Computed values

According to rev-vdW-DF2//r²SCAN+rVV10, Si$_2$Cl$_6$ on fluorinated cubic bixbyite Y$_2$O$_3$(111) with F_br at 3.1 nm⁻² (coverage 0.52 per nm², intact) (remark: not checked against measurements; at best metastable, as a reacted form is lower in r2SCAN+rVV10) has an adsorption energy (negative if bound) of -1.97 eV.